{"formula": "polar orthorhombic (Pca21) Hf₀.₅Zr₀.₅O₂ with Gd on 6.25% of the cation sites and compensating vacancies on 1.56% of the O sites", "case": "cell relaxed to zero stress, single Hf₁₅Zr₁₅Gd₂O₆₃ SQS, all units switched together through Pbcm, oxygen penetrating the cation planes", "xc": "HSE06 on r²SCAN+rVV10 geometries", "remark": "4f levels left out", "calculated band gap (at the transition state) [eV]": 4.89}
{"formula": "gas-phase reaction Zr(nBu)(NMe2)3 → ZrH(NMe2)3 + C4H8", "case": "C4H8: 1-butene", "xc": "CCSD(T)//PBE0-D3(BJ)", "remark": "not checked against measurements", "ΔH‡ (298 K), one step [kJ/mol]": 126.4}
{"formula": "butanal adsorbed on amorphous Si2N2O with 1.7 NH2, 3.4 OH and 3.4 NH per nm²", "case": "molecularly adsorbed at 0.85 per nm²", "xc": "r²SCAN+rVV10", "remark": "one small patch, and a learned potential made the glass; the surface is metastable, as it has a lower form", "q_ads (Bader, net) [e]": -0.42, "vacuum level shift upon adsorption [eV]": -0.31}
{"formula": "gaseous LuI", "case": "name: lutetium monoiodide", "xc": "binary-encounter-Bethe (BEB) theory on Hartree-Fock orbitals with an ωB97M-V threshold", "remark": "not checked against measurements; Hartree-Fock's electronic state may differ from DFT's", "Maxwellian electron-impact ionization rate coefficient at T_e = 2 eV [m³/s]": 1.5e-15, "Maxwellian electron-impact ionization rate coefficient at T_e = 3 eV [m³/s]": 7.6e-15, "Maxwellian electron-impact ionization rate coefficient at T_e = 5 eV [m³/s]": 3.2e-14, "Maxwellian electron-impact ionization rate coefficient at T_e = 10 eV [m³/s]": 1.1e-13}